Q: What does DFT (r2SCAN) give for LiNi(SeO4)2 [P-1]?
A: The formation energy is -0.93 eV/atom.

Task: estimate the DFT (r2SCAN) result for zircon-type ThGeO4.
Answer: density 7.07 g/cm³, energy above competing phases -4 meV/atom and cohesive energy 6.51 eV/atom
In experiments on it, the density is 7.16 g/cm³ (zircon (β), X-ray density).

Q: What does DFT (r2SCAN) give for Fe7InN2 [Fm-3m]?
A: The magnetic moment is 1.76 μB/atom.

Q: What does DFT (r2SCAN) give for Cs3CdH5 [I4/mcm]?
A: The volume is 24.7 Å³/atom.

Q: What does r2SCAN+U give for AgNbO3 [R-3]?
A: The formation energy is -2.17 eV/atom.

Task: estimate the DFT (r2SCAN) result for Rh3Se8 [R-3].
Answer: density 7.16 g/cm³, energy above competing phases -34 meV/atom, cohesive energy 3.78 eV/atom and states at Fermi level 0.27 per eV per atom

Q: What does DFT (r2SCAN) give for MoSeO5 [Cm]?
A: The formation energy is -1.43 eV/atom.

Task: estimate the PET-OMat, harmonic (on a structure that the potential relaxed and DFT didn't) result for BaMoSi2O6 [I4/m].
Answer: lowest optical phonon at Γ (negative if imaginary) by a learned potential 82 cm⁻¹, highest phonon at Γ without the LO shift by a learned potential 1063 cm⁻¹, lowest phonon among the waves that double the cell (negative if imaginary) by a learned potential 33 cm⁻¹, most imaginary phonon (negative, or 0 if there is none) by a learned potential 0 cm⁻¹, top of the phonon spectrum by a learned potential 1087 cm⁻¹ and mean phonon frequency by a learned potential 428 cm⁻¹